Computed values

formula, space group, case, method, remark, result
substitutional Hf on the Zr site in freestanding 1T-ZrS₂ monolayer, -, -, HSE06, -, stable charge state at midgap Fermi level 0.00 e; sole stable charge state 0.00 e
LiTaO3, R3c, "LiNbO3-type structure, in shear on (0001) along [1-100], other stresses relaxed", r2SCAN, -, "min. phonon freq. (12.2% shear strain, small-supercell q-points, excl. Γ acoustic modes, imaginary if < 0) 2.86 THz"
CH₃C(C)O/Ir(111) adsorption system, -, -, rev-vdW-DF2, -, Bader net charge Q_ads -0.35 e; work function shift on adsorption at 1 adsorbate per 1.03 nm² -0.08 eV; maximum harmonic vibrational wavenumber of the adsorbate 3057 1/cm
Cu, No. 225, "H_i–P_Cu defect pair, cell with 108 lattice sites, defect–defect distance 4.01 Å, 1 bridging host atom, H 6-fold coordinated to Cu", r2SCAN, -, off-center displacement of P 0.02 Å
interstitial Cl in amorphous In-Ga-Zn-O with an In:Ga:Zn atomic ratio of 1:2:1, -, "position occupied in the -1 charge state by chloride, with In–Cl bond distances of 2.57 and 2.82 Å, ε_F at the CBM, Cl chemical potential taken from ½Cl₂", HSE06, a learned potential made the glass; not checked against measurements; one site in one model, charged-state formation energy (q = -1) -1.10 eV
gaseous GeCl3(OEt), -, name: trichloro(ethoxy)germane, r2SCAN-D4//ωB97X-D3(BJ), not checked against measurements, vertical ionisation energy (VIE) 10.39 eV; electron affinity at the fixed neutral geometry 0.25 eV; EA_adiab 1.75 eV; vertical detachment energy of the anion 3.29 eV
L12 Ag₃In, -, DFT-r2SCAN optimised crystal structure, r2SCAN, -, G/A (ballistic) across (001) 0.793 ×10¹⁵ S/m²; G/A (ballistic) across (110) 0.844 ×10¹⁵ S/m²; G/A (ballistic) across (111) 0.830 ×10¹⁵ S/m²
monoclinic ZrO₂ (P21/c) (010) surface, -, "with water at a chemical potential of -1.0 eV from a free molecule's energy at 0 K, lowest termination found", r2SCAN+rVV10, not checked against measurements, water coverage 7.5 H2O per nm²
MoP, P-6m2, "free-standing 1.68 nm thick (10-10) film, 12 atomic layers, unlike faces with the top one P-terminated, 300 K, current along [0001]", PBEsol on rescaled r2SCAN geometries, not checked against measurements, ballistic conductance per unit width 11.9 G₀/nm; specific ballistic conductance G_b/A 0.553 ×10¹⁵ S/m²; ballistic conductance per area normalized to the bulk value 0.729; σ/σ_bulk (same constant τ) 0.458
O₃ on the fluorinated (111) surface of bixbyite Y₂O₃ carrying 3.1 bridging F atoms per nm², -, molecularly adsorbed at 0.52 per nm², r2SCAN+rVV10, "not checked against measurements; the gap nearly closes, so it's sensitive to the cell and method", adsorbate binding energy E_b (more negative = stronger binding) -1.12 eV
"zinc-blende SiC (3C, F-43m) containing 7.6×10²⁰ Te atoms/cm³ in place of 1.56% of the C atoms", -, "periodically doped with neutral impurities, r2SCAN cell parameters from before doping, excluding SOC", HSE06 on r2SCAN geometries, not checked against measurements, Fermi energy above the conduction band edge for jellium doping of the pure host to the same electron density 0.668 eV
the reaction Ni(CO)4* → Ni(CO)3* + CO* on Al/Ni-terminated NiAl(110) precovered with 5.3 CH3 per nm², -, 0.94 nm² cell, RPBE//rev-vdW-DF2, "counts from the reactant's rearranged layer; the top may be too high, as its layer is in a higher form than the reactant's; any barrier to entering the layer is left out", apparent activation energy relative to the gas-phase reactant 1.56 eV
polar orthorhombic (Pca21) HfO₂ with La on 12.5% of the cation sites and compensating vacancies on 3.12% of the O sites, -, "one Hf₂₈La₄O₆₂ quasi-random supercell as a single-domain (001) film, equibiaxial strain of 0%, Voigt axes set with 1 on the long axis and 3 on the polarization vector counted from the fluorite structure", PBEsol, not checked against measurements, elastic stiffness constant C44 73 GPa; elastic stiffness constant C55 61 GPa; elastic stiffness constant C66 80 GPa
amorphous In-Ga-Zn-O (In:Ga:Zn = 5:1:3), -, "Zn atom (bonded to 5 O; to 4 O without the defect; 3.47 Å from the defect) at an O vacancy (charge 0; the missing O was bonded to 4 In; nearest metals In at 1.7 Å, In at 1.9 Å, In at 2.1 Å, In at 2.6 Å and Zn at 3.2 Å)", r2SCAN, not checked against measurements; a learned potential made the glass; it may ionize in a larger cell; with the core hole its sign may differ, initial-state Zn 1s core-level binding energy shift relative to the Zn average in the defect-free film 0.09 eV; change in the atom's initial-state Zn 1s binding energy on introducing the defect -0.16 eV
pristine am-InGaZnO₄ surface, -, "surface Zn atom (bonded to 3 O, and to O of the adsorbate; 1.5 Å below the adsorbate-free surface's top heavy atom) beside reacted H2O2 (split into HO2 (on Zn) and H (on O)), 0.86 nm⁻² coverage", r2SCAN ΔSCF on r2SCAN+rVV10 geometries, "its lab check passed, but had no case like this; one small patch, and a learned potential made the glass; its calibration, in a metal, may not carry over; other products may be lower", "Zn 2p3/2 BE (vs. E_vac of the adsorbate-free surface, one-point calibration to experiment) 1027.26 eV"
a-SiCN:H with 21 at.% H (modeled as Si₄₆N₃₂C₂₆H₂₈), -, one NO molecule, PBE0-D3(BJ) on r2SCAN+rVV10 geometries, "not checked against measurements; the glass is a bond-switching model; the search can miss sites where the gas takes an electron or reacts; for the intact gas, which may also react with the glass; in some cells the gas is partly an ion, which semilocal DFT favours, or another electronic state may be lower", "median over 5 cells of the minimum solution energy (relative to the free gas, negative if bound) -0.21 eV"